formula, symmetry, system, theory, result
Sr12BiV7O32, P1, -, HSE06, calculated energy gap 4.0 eV
trigonal Ir2NiO6(30-31) surface, "P321, #150", -, r2SCAN, E_surf 1.8 J m-2
orthorhombic TiCa2O4, "Pbca, #61", -, HSE06, calculated energy gap 4.0 eV
rhombohedral In2SeS2, "R3m, #160", -, r2SCAN+rVV10, ρ 4.93 g cm⁻³; formation energy with respect to competing phases 20 meV atom⁻¹; atomization energy per atom 3.55 eV per atom
orthorhombic Al3Au2AgO6(310) surface, "Cmcm, #63", -, r2SCAN, E_surf 1.1 J m-2
Mg2Zn, Fddd, -, r2SCAN, shear modulus 17 GPa; Young's modulus 46 GPa
cubic PdNi, "Fd-3m, #227", -, r2SCAN, total magnetic moment per atom 0.5 μ_B/atom
monoclinic V2Mg3O5, "C2/m, #12", -, r2SCAN+U, ρ 4.39 g cm⁻³; formation energy with respect to competing phases 7 meV atom⁻¹
orthorhombic Re2MgN4(110) surface, "Pnnm, #58", -, r2SCAN, E_surf 2.3 J m-2
monoclinic TaFeO4, "P2/c, #13", -, HSE06, calculated energy gap 3.6 eV
ThHf2N4, Pnma, -, r2SCAN, V/N 13 Å³ per atom
tetragonal Sn2ZnMgSb4, "I-42m, #121", -, r2SCAN+rVV10, total magnetic moment per atom 0.0 μ_B/atom
AgCd2GaSe2S2, Cm, -, r2SCAN+rVV10, formation enthalpy -0.6 eV per atom
orthorhombic Zr2Cr2SiO12, "Pbcn, #60", copper at an interstitial site, r2SCAN, single-atom copper binding energy in the host -0.04 eV; volume change on inserting one Cu atom -6.0 Å³; net spin moment change of the simulation cell after inserting one copper atom 1 μ_B
tetragonal ScB2, "I41/amd, #141", -, r2SCAN, total magnetic moment per atom 0.0 μ_B/atom
Zn2AlSbSe2, Imm2, -, DD-RSH-CAM with spin-orbit coupling, calculated energy gap 2.0 eV
rhombohedral SnCaSe2, "R-3m, #166", neutral selenium vacancy, r2SCAN+rVV10, vacancy-induced change in total magnetic moment 0.00 μ_B
tetragonal CdHg2MgSe4, "I-42m, #121", -, r2SCAN+rVV10, bulk modulus K 52 GPa
rhombohedral MgCaS2, "R-3m, #166", -, r2SCAN, ρ 2.63 g cm⁻³; formation energy with respect to competing phases 28 meV atom⁻¹; atomization energy per atom 4.47 eV per atom
B1 YAs(100) surface, -, -, r2SCAN+rVV10, work function Φ 4.0 eV
CoCrO3, R-3, -, r2SCAN+U, ρ 5.79 g cm⁻³; formation energy with respect to competing phases 61 meV atom⁻¹
monoclinic TaLaO4, "P21/c, #14", -, r2SCAN, ρ 7.78 g cm⁻³; formation energy with respect to competing phases -54 meV atom⁻¹; atomization energy per atom 7.40 eV per atom
triclinic CuSr6Ba23O30, "P1, #1", -, PBE0, calculated energy gap 3.3 eV
triclinic Sn13Co2(100) surface, "P-1, #2", spin-restricted, r2SCAN, work function Φ 4.2 eV